Calculated properties

Task: estimate the revPBE result for RuRhAl2 in No. 123 (periodic 2/2 multilayer).
Answer: average volume per atom 13.7 Å^3/atom

Task: estimate the DFT-LDA result for zinc-blende AlP in No. 216.
Answer: average volume per atom 20.0 Å^3/atom